Simulation summary

Ga4NP2As (Cm), Te substituting for P (site 2 of 2), 1 in 8 by PBEsol -> substitution energy 1.02 eV
Sr3B2O6 (R-3c), germanium atom occupying a boron lattice site (Ge(B)), substituted fraction x = 1/8 by r²SCAN+D3(BJ)-ATM -> substitution energy 4.24 eV
MgPbF6 (R-3), indium atom occupying a lead lattice site (In(Pb)), substituted fraction x = 1/4 by DD-RSH-CAM (remark: doubtful: the run may have ended in a false, metastable or unconverged electronic or spin state) -> theoretical widest gap near the Fermi level 6.524 eV, theoretical gap between filled and empty levels 0.000 eV, largest spin moment on one atom 0.179 μB
Zr2Ta2AlC3 (P3m1), boron atom occupying a carbon lattice site (B(C)) (site 4 of 6), substituted fraction x = 1/24 by PBEsol -> density of states within about 0.4 eV of the Fermi level 0.320 states/eV per atom
MgAg2SnTeSe3 (Cm) by PBEsol -> theoretical band gap 0.00 eV
(100) Au2Zn3 surface (Fdd2), 4.6 Å slab by MACE-MPA-0 (machine-learned potential) -> surface energy 0.54 J/m²
(001) alpha-cristobalite BeF2 surface (P4_12_12), 6.6 Å slab by PBEsol -> electron affinity 2.36 eV
BaZnSn (P6_3/mmc), aluminum atom occupying a zinc lattice site (Al(Zn)), substituted fraction x = 1/8 by HSE06 -> substitution energy 0.28 eV